Computed values

SnGeSi$_4$O$_{12}$ (space group C222)
functional: DFT-PBEsol
remark: doubtful: the cell and its end members may not have kept one structure
GeSi$_2$O$_6$–SnSi$_2$O$_6$ mixing energy (C222 endmembers as reference): 3.937 meV atom⁻¹